Computed values

A-type La<sub>2</sub>O<sub>3</sub>, Ge incorporated on the La sublattice complexed with N incorporated on the O sublattice (Ge<sub>La</sub>–N<sub>O</sub>), charge +2, at a 4-fold site of O, C1 symmetry, atom: the defect's N, with 1 O, 1 Ge and 3 La as neighbours by DFT-r2SCAN (remark: further local modes may be missing) => ω<sub>E</sub> (stiffest axis, all other atoms clamped) 694 cm⁻¹, middle principal Einstein frequency of the atom with the rest of the lattice held fixed 543 cm⁻¹, Einstein wavenumber along the softest principal axis (all other atoms fixed) 277 cm⁻¹
scandium-doped ZrO<sub>2</sub>, antipolar orthorhombic phase (Pbca), 6.25% of cation sites doped, 1.56% of oxygen sites vacant as compensation, ε<sub>xx</sub> = ε<sub>yy</sub> = -1% referred to the polar phase's (001) plane, this phase's own lowest-energy orientation, one SQS realization, Zr<sub>30</sub>Sc<sub>2</sub>O<sub>63</sub> by DFT (LDA) (remark: not checked against measurements) => energy relative to the polar orthorhombic Pca2_1 film -13.6 meV per formula unit